Calculated properties

| Crystal | Symmetry | Theory | Remark | net spin moment [Bohr magnetons per atom] |
|---|---|---|---|---|
| WMo₂O₆ | #14 | HSE06 | - | 0.01 |
| gamma-LiBO₂ | - | r2SCAN | - | 0.00 |
| Ba₂PtGe₃ | #69 | r2SCAN | - | 0.00 |
| CoNiAs2 | P-3m1 | r2SCAN | the magnetic order is undecided | 0.00 |